We ran HSE06 on the Al vacancy (VAl) in sapphire (alumina) (charge -1, spin 1, about C1 symmetry, nucleus: Al with 6 O at 1.82 to 1.97 Å, 1.93 Å from the atom with the most spin) and found that its quadrupole coupling eQVzz/h of ²⁷Al is 3.09 MHz, its field-gradient asymmetry η is 0.53, its net spin on the atom (in its Voronoi cell) is -0.006 electrons, its net s spin on the atom (in its PAW sphere) is -0.003 electrons, its net p spin on the atom (in its PAW sphere) is -0.004 electrons and its net d spin on the atom (in its PAW sphere) is -0.001 electrons.
When the complex formed by the Al vacancy and an O-for-N substitution (VAl–ON) in w-aluminum nitride (charge +1, spin 3/2, about Cs symmetry, nucleus: Al with 4 N at 1.88 to 1.90 Å, 1.9 Å from the atom with the most spin, mean of 2 alike) is calculated with DD-PBE0 on HSE06 geometries (remark: a state with opposed spins is lower; the ground state is unsure), the quadrupole coupling eQVzz/h of ²⁷Al is 4.56 MHz and the net spin on the atom (in its Voronoi cell) is 0.002 electrons.